Within r2SCAN (on a learned potential's structure, lead ang: 26, mesh ang: 28, transmission mesh ang: 130), a Σ7(123) molybdenum grain boundary with the atom at the large-volume site removed in a cell enlarged 2-fold is found to have an area-specific resistance (ASR) of 0.854 fΩ m².
Within r²SCAN, a Ru (11-23) GB whose interstitial sites 1 and 2 are occupied by S and O solutes respectively is found to have an excess volume per unit area of 0.832 Å and an area-specific resistance (ASR) of 0.852 fΩ m².